Calculated properties

Calculations on the Zn$_\text{Ga}$ defect in gallium nitride (charge 0, spin 1/2, about Cs symmetry, nucleus: Ga with 4 N at 1.92 to 1.96 Å, 3.28 Å from the atom with the most spin) with PBEsol on HSE06 geometries (remark: the isotropic part lacks core polarization) yield an isotropic hyperfine parameter a(⁶⁹Ga) of -12.2 MHz and a ⁶⁹Ga anisotropic hyperfine parameter b (A∥ = a + 2b) of 1.68 MHz.

With r²SCAN on HSE06 geometries, we obtain for the Co$_\text{Ga}$ defect in β-gallium oxide (charge +1, spin 1/2, on the Ga site with 6 O at a mean 2.00 Å, about Cs symmetry, nucleus: Ga with 6 O at 1.92 to 2.13 Å, 3.09 Å from the atom with the most spin, mean of 2 alike) (remark: the isotropic part lacks core polarization; in a test radical the isotropic part was over 25% off the all-electron value) an isotropic hyperfine parameter a(⁶⁹Ga) of 5.18 MHz and a ⁶⁹Ga anisotropic hyperfine parameter b (A∥ = a + 2b) of 0.94 MHz.